DFT results

HSE06 predicts that Y3NbO7 [C2221] has a lattice thermal conductivity along a at 300 K by the Boltzmann equation in HSE06 of 2.31 W/(m K), a lattice thermal conductivity along b at 300 K by the Boltzmann equation in HSE06 of 2.43 W/(m K), a lattice thermal conductivity along c at 300 K by the Boltzmann equation in HSE06 of 3.07 W/(m K), a free path beyond which half of the heat is carried at 300 K by the Boltzmann equation in HSE06 of 18.1 nm, a mean lattice thermal conductivity with one isotope of each element at 300 K by the Boltzmann equation in HSE06 of 2.60 W/(m K) and a share of the heat-carrying phonons' scattering that is by four-phonon collisions at 300 K by the Boltzmann equation in HSE06 of 17.6 %. HSE06 predicts that La2SiO5 [P21/c] has a lattice thermal conductivity along a at 300 K by the Boltzmann equation in HSE06 of 2.97 W/(m K), a lattice thermal conductivity along b at 300 K by the Boltzmann equation in HSE06 of 2.54 W/(m K), a lattice thermal conductivity along c at 300 K by the Boltzmann equation in HSE06 of 3.32 W/(m K), a free path beyond which half of the heat is carried at 300 K by the Boltzmann equation in HSE06 of 32.6 nm, a mean lattice thermal conductivity with one isotope of each element at 300 K by the Boltzmann equation in HSE06 of 2.99 W/(m K) and a share of the heat-carrying phonons' scattering that is by four-phonon collisions at 300 K by the Boltzmann equation in HSE06 of 4.5 %. HSE06 gives MnGa2S4 [I-4] (remark: without scattering by spins) a lattice thermal conductivity along a at 300 K by the Boltzmann equation in HSE06 of 10.26 W/(m K), a lattice thermal conductivity along b at 300 K by the Boltzmann equation in HSE06 of 10.26 W/(m K), a lattice thermal conductivity along c at 300 K by the Boltzmann equation in HSE06 of 14.75 W/(m K), a mean lattice thermal conductivity with one isotope of each element at 300 K by the Boltzmann equation in HSE06 of 11.89 W/(m K) and a lattice thermal conductivity in its best direction at 300 K by the Boltzmann equation in HSE06 of 14.75 W/(m K). HSE06 predicts that Mg2Te3O8 [C2/c] has a lattice thermal conductivity along a at 300 K by the Boltzmann equation in HSE06 of 2.96 W/(m K), a lattice thermal conductivity along b at 300 K by the Boltzmann equation in HSE06 of 2.32 W/(m K), a lattice thermal conductivity along c at 300 K by the Boltzmann equation in HSE06 of 3.09 W/(m K), a free path beyond which half of the heat is carried at 300 K by the Boltzmann equation in HSE06 of 24.1 nm, a mean lattice thermal conductivity with one isotope of each element at 300 K by the Boltzmann equation in HSE06 of 2.76 W/(m K) and a share of the heat-carrying phonons' scattering that is by four-phonon collisions at 300 K by the Boltzmann equation in HSE06 of 7.2 %.